Computed values

Compound; Method; Remark; Result
Re (0001)/Sr-terminated SrHfO3 (101); r2SCAN+rVV10; this method failed a lab check: a work of adhesion's change between two substrates; "ideal work of separation (W_sep) 1.20 J/m^2; Wad (capped at 2γ_metal) 1.20 J/m^2; Young contact angle θY 129 °"
rhombohedral Ga2O3 (01-12)/ferroelectric orthorhombic ZrO2 (100) junction; r2SCAN+rVV10; -; "separation work 2.32 J/m^2; shortest interatomic distance across the interface 1.90 angstrom; interfacial dipole shift 0.0304 eV"
Cm InGa3N4(010) [wurtzite (11-20)] on I-42d ZnGeAs2(100); r2SCAN+rVV10; -; "separation work 1.43 J/m^2; shortest interatomic distance across the interface 1.87 angstrom; interfacial dipole shift 0.499 eV"
tetragonal AcOBr (001)/tetragonal AlInAs2 (001) [zincblende (100)] junction; r2SCAN+rVV10; -; "separation work 0.404 J/m^2; shortest interatomic distance across the interface 3.09 angstrom; interfacial dipole shift -0.179 eV"
B2 HoMg (100)/tetragonal CoPt (001) junction; r2SCAN+rVV10; -; "separation work 4.60 J/m^2; shortest interatomic distance across the interface 2.82 angstrom; CPD -2.21 eV"
P63/m LaBr3(10-10) on P63/mmc MoSe2(0001); r2SCAN+rVV10; -; "separation work 0.181 J/m^2; shortest interatomic distance across the interface 3.53 angstrom; interfacial dipole shift -0.0151 eV"
fcc Au (111)/tetragonal Tb2O2Te (103) junction; r2SCAN+rVV10; this method failed a lab check: work of separation; separation work 1.19 J/m^2
hexagonal ZnO (11-20)/tetragonal HfO2 (100) junction, coincidence cell 2; r2SCAN+rVV10; -; "separation work 1.47 J/m^2; shortest interatomic distance across the interface 1.84 angstrom; interfacial dipole shift 0.954 eV"
cubic LaSe (100)/bcc Mo (100) junction; r2SCAN+rVV10; -; "separation work 2.39 J/m^2; shortest interatomic distance across the interface 2.84 angstrom; CPD -1.76 eV"
tetragonal CaO2 (001)/hexagonal WSe2 (0001) junction; r2SCAN+rVV10; -; "separation work 0.359 J/m^2; shortest interatomic distance across the interface 2.96 angstrom; interfacial dipole shift -0.183 eV"
I41/amd YSi2(001) on Cmcm BaPd(010); r2SCAN+rVV10; -; "separation work 1.45 J/m^2; shortest interatomic distance across the interface 2.34 angstrom; CPD 2.41 eV"
fcc Cu (111)/tetragonal La2O2Te (101) junction; r2SCAN+rVV10; this method failed a lab check: work of separation; separation work 0.850 J/m^2
rhombohedral CaCN2 (01-12)/orthorhombic CaSc2O4 (001) junction; r2SCAN+rVV10; -; "separation work 1.06 J/m^2; shortest interatomic distance across the interface 2.25 angstrom; interfacial dipole shift -0.879 eV"
cubic Xe (100)/tetragonal Ba2ZnN2 (001) junction, coincidence cell 2; r2SCAN+rVV10; -; "separation work 0.187 J/m^2; shortest interatomic distance across the interface 4.02 angstrom; interfacial dipole shift -0.440 eV"
β-YSF (10-10)/cubic BaSnO3 (110) junction, coincidence cell 2; r2SCAN+rVV10; -; "separation work 1.53 J/m^2; shortest interatomic distance across the interface 2.22 angstrom; interfacial dipole shift 0.734 eV"
tetragonal Ir3Si (110)/monoclinic ZrTe3 (10-1) junction; r2SCAN+rVV10; -; "separation work 2.76 J/m^2; shortest interatomic distance across the interface 2.50 angstrom; CPD 0.682 eV"
hcp Er (0001)/hexagonal Ti (0001) junction; r2SCAN+rVV10; -; "separation work 3.29 J/m^2; shortest interatomic distance across the interface 2.90 angstrom; CPD -1.25 eV"
cubic MgAu (110)/monoclinic NbTe2 (20-1) junction; r2SCAN+rVV10; -; "separation work 0.836 J/m^2; shortest interatomic distance across the interface 2.87 angstrom; CPD -0.871 eV"
rhombohedral Bi3Se4 (0001)/tetragonal CoPt (100) junction; r2SCAN+rVV10; -; "separation work 1.83 J/m^2; shortest interatomic distance across the interface 2.39 angstrom; CPD 0.101 eV"
rhombohedral MgPdF6 (01-12)/cubic HfO2 (110) junction; r2SCAN+rVV10; -; "separation work 0.712 J/m^2; shortest interatomic distance across the interface 2.09 angstrom; interfacial dipole shift 1.57 eV"
rhombohedral CsICl2 (11-20)/orthorhombic P (010) junction; r2SCAN+rVV10; -; "separation work 0.272 J/m^2; shortest interatomic distance across the interface 3.55 angstrom; interfacial dipole shift 0.0281 eV"
cubic Li2S (110)/orthorhombic MoO3 (100) junction; r2SCAN+rVV10; -; "separation work 0.511 J/m^2; shortest interatomic distance across the interface 1.95 angstrom; interfacial dipole shift -1.05 eV"
bcc Nb (110)/ε-Cu15Si4 (110) junction; r2SCAN+rVV10; -; "separation work 3.84 J/m^2; shortest interatomic distance across the interface 2.53 angstrom; CPD 0.00542 eV"
trigonal BaMg2Sb2 (0001)/cubic GaAs (100) junction, coincidence cell 3; r2SCAN+rVV10; -; "separation work 0.986 J/m^2; shortest interatomic distance across the interface 2.55 angstrom; interfacial dipole shift -1.07 eV"